Formula, Symmetry, Case, Method, Remark, Isotropic hyperfine interaction with the ²⁹Si nucleus [MHz], Silicon-29 dipolar hyperfine coupling constant (A∥ − A_iso)/2 [MHz]
4H-SiC, P63mc, "Ta on Si's site, 4H polytype, charge 0, spin 1/2, on the quasi-cubic site of Si, about C1 symmetry, nucleus: Si with 4 C at 1.85 to 1.89 Å, 3.18 Å from the atom with the most spin, mean of 2 alike", DD-PBE0 on HSE06 geometries, not fully relaxed; the isotropic part lacks core polarization, -31.2, -1.54
diamond cubic Si, -, "tellurium–boron complex (Te_{Si}–B_{Si}), charge 0, spin 1/2, about Cs symmetry, nucleus: Si with 3 Si at 2.34 Å and 1 Te at 2.64 Å, 4.21 Å from the atom with the most spin", HSE06 hybrid DFT, the cell is far too small for this state; sensitive to the k-mesh; the isotropic part lacks core polarization, -5.50, -6.92
HfO2, Pca21, "Si on Hf's site next to Si on Hf's site, charge -1, spin 1/2, about C1 symmetry, nucleus: Si with 3 O at 1.65 to 1.69 Å, part of the defect and with the most spin", DD-PBE0 on HSE06 geometries, this charge is never the stable one; the electron may be partly the host's own; the isotropic part lacks core polarization, -1504, -59.8
alpha-quartz SiO₂, -, "sodium–zirconium complex (Naᵢ–Zr_{Si}), charge 0, spin 1/2, about C1 symmetry, nucleus: Si with 4 O at 1.58 to 1.63 Å, 3.32 Å from the atom with the most spin", PBEsol on HSE06 geometries, this charge is never the stable one; the isotropic part lacks core polarization, -1.99, -0.63
A-type La₂O₃, -, "silicon–nitrogen complex (Si_{La}–N_{O}), charge +1, spin 1/2, on the O site with 6 La at a mean 2.73 Å, about Cs symmetry, nucleus: Si with 4 O at 1.65 to 1.68 Å, part of the defect, 3.62 Å from the atom with the most spin", DD-PBE0 on HSE06 geometries, this charge is never the stable one; the isotropic part lacks core polarization, 0.85, -0.37
h-BN, P63/mmc, "Si on B's site next to a vacancy of N, at the measured lattice, charge +1, spin 1/2, about C2 symmetry, nucleus: Si with 2 N at 1.71 Å, part of the defect, 2.21 Å from the atom with the most spin", DD-PBE0 on HSE06 geometries, the isotropic part lacks core polarization, 137, -22.6
zinc-blende Si₀.₅Ge₀.₅, No. 216, "rhenium at the silicon position, an ordered alloy, charge 0, spin 1/2, about D2d symmetry, nucleus: Si with 4 Ge at 2.40 to 2.41 Å, 3.94 Å from the atom with the most spin, mean of 4 alike", r²SCAN on HSE06 geometries, the isotropic part lacks core polarization, 9.54, 0.37
β-Si₃N₄, -, "silicon–hafnium complex (Si_{N}–Hf_{Si}), charge -2, spin 1/2, on the N site with 3 Si at a mean 1.74 Å, about C1 symmetry, nucleus: Si with 4 N at 1.70 to 1.75 Å, 5.11 Å from the atom with the most spin", DD-PBE0 on HSE06 geometries, the isotropic part lacks core polarization, -6.10, -1.02
sinoite (Si₂N₂O), -, "chromium at the silicon position, charge -2, spin 2, about C1 symmetry, nucleus: Si with 1 O at 1.64 Å and 3 N at 1.65 to 1.74 Å, 2.97 Å from the atom with the most spin", r²SCAN on HSE06 geometries, the isotropic part lacks core polarization, -5.81, -0.47
beta-Ga₂O₃, -, "silicon–magnesium complex (Si_{Ga}–Mg_{Ga}), charge +1, spin 1/2, on the Ga site with 4 O at a mean 1.84 Å and the Ga site with 6 O at a mean 2.00 Å, about C1 symmetry, nucleus: Si with 4 O at 1.64 to 1.66 Å, part of the defect, 4.48 Å from the atom with the most spin", r²SCAN on HSE06 geometries, the isotropic part lacks core polarization, 0.25, -0.19
hafnon (HfSiO₄), -, "silicon–boron complex (Si_{Hf}–B_{Si}), charge 0, spin 1/2, about C1 symmetry, nucleus: Si with 5 O at 1.68 to 1.86 Å, part of the defect, 1.68 Å from the atom with the most spin", DD-PBE0 on HSE06 geometries, "a lower, rearranged state exists; the isotropic part lacks core polarization", 40.3, 0.96
alpha-Al2O3, R-3c, "La on Al's site next to Si on Al's site, charge 0, spin 1/2, about C1 symmetry, nucleus: Si with 3 O at 1.69 to 1.72 Å, part of the defect and with the most spin", HSE06 hybrid DFT, this charge is never the stable one; the isotropic part lacks core polarization, -2142, -50.2